First-principles data

YRu<sub>4</sub>Si<sub>2</sub> [No. 136] | r2SCAN | volume 15 Å³ per atom
CdAsBr [No. 11] | r2SCAN+rVV10 | hole mass (at 4° from a) 0.36 m_e | hole mass (at 4° from the normal to the ab plane) 4.5 m_e | hole mass (along b) 4.7 m_e
RbFeMo<sub>2</sub>O<sub>8</sub> [No. 164] | r2SCAN+U | field gradient Vzz (Rb) -4.64 ×10²¹ V/m² | field gradient's asymmetry (Rb) 0.00 | quadrupole coupling size (Rb) 15.0 MHz | highest NQR line (Rb) 7.49 MHz | field gradient Vzz (Fe) -0.60 ×10²¹ V/m² | field gradient's asymmetry (Fe) 0.02
PdTe<sub>2</sub> [No. 12] | r2SCAN+rVV10 | elastic constant (C44) 20.5 GPa | elastic constant (C55) 29.9 GPa | elastic constant (C66) 23.2 GPa | elastic constant (C15) -12.0 GPa | elastic constant (C25) 0.5 GPa | elastic constant (C35) -5.4 GPa
Ba2Ag3InGa4 [P-4m2] | r2SCAN | colour CIELAB (L*) 81 | colour CIELAB (a*) 2 | colour CIELAB (b*) 9 | colour CIELAB (C*) 9
Ti<sub>3</sub>Sn [No. 221] | r2SCAN | reflectance (450 nm) 50 % | reflectance (550 nm) 55 % | reflectance (633 nm) 55 % | reflectance (650 nm) 56 %
MgZnAl [Imma] | r2SCAN | field gradient Vzz (Mg) 0.43 ×10²¹ V/m² | field gradient's asymmetry (Mg) 0.04 | quadrupole coupling size (Mg) 2.07 MHz | highest NQR line (Mg) 0.621 MHz | field gradient Vzz (Zn) -1.20 ×10²¹ V/m² | field gradient's asymmetry (Zn) 0.43
RbMnRu<sub>2</sub>O<sub>8</sub> [No. 2] | r2SCAN | volume 16 Å³ per atom
IrSeBr [No. 156] | r2SCAN+rVV10 | electron effective mass 0.93 electron masses
Ti<sub>4</sub>ZnGaN<sub>2</sub> [No. 187] | r2SCAN | states at the Fermi level per eV per atom of its element (Ti 3d) 0.74 | states at the Fermi level per eV per atom of its element (Zn 3d) 0.017 | states at the Fermi level per eV per atom of its element (Ga 4s) 0.011 | states at the Fermi level per eV per atom of its element (Ga 4p) 0.062 | states at the Fermi level per eV per atom of its element (N 2p) 0.024
Na<sub>2</sub>CdSnSe<sub>4</sub> [No. 82] | HSE06 | computed band gap 2.2 eV
Ba<sub>8</sub>Bi<sub>5</sub>Se [No. 82] | r2SCAN+rVV10 | electrons per atom (filled shells, Se 4p) 5.4 | band centre from the Fermi level (filled shells, Se 4p) -2.41 eV
SrMn<sub>3</sub>I<sub>8</sub> [No. 166] | r2SCAN+U+rVV10 | mean Bader charge (Sr) 1.51 e | mean Bader charge (Mn) 1.22 e | mean Bader charge (I) -0.65 e
Ag<sub>2</sub>HgGeTe<sub>2</sub>S<sub>2</sub> [No. 5] | r2SCAN+rVV10 | electron density of states mass 0.11 m_e | effective density of conduction states at 300 K 9.3e+17 per cm³ | distance to the next conduction band 1.64 eV | hole mass 0.92 m_e | hole density of states mass 2.4 m_e | effective density of valence states at 300 K 9.3e+19 per cm³
Y<sub>2</sub>Cu<sub>2</sub>O<sub>5</sub> [No. 62] | r2SCAN | electron mass (along a) 3.9 m_e | electron mass (along c) 8.8 m_e | electron mass (along b) 9.0 m_e
Sc4IrBi2 [I4/mcm] | HSE06 | sizes of the largest moments within atomic spheres (Sc) 0.13 μB